Simulation summary

- Ru(0001)-p(2×2)-O (θ = 1/4, hcp sites), surface Ru atom (bonded to H and 9 Ru, and to Si of the adsorbate; 1.1 Å below the adsorbate-free surface's top heavy atom; one of 4 alike) beside reacted Si2H6 (split into 2 × SiH2 (on O and Ru) and 2 × H (on Ru)), θ = 0.99 nm⁻²: r2SCAN ΔSCF on r2SCAN+rVV10 geometries (remark: its lab check passed, but had no case like this; other products may be lower) Ru 3d5/2 core-level binding energy relative to E_F (calibrated against one experimental peak) 279.74 eV, ΔBE(Ru 3d5/2) vs. the substrate peak -0.26 eV, Ru 3d5/2 CLS in the initial-state approximation, relative to the substrate peak -0.36 eV, relaxation contribution to the Ru 3d5/2 chemical shift with respect to the substrate peak 0.10 eV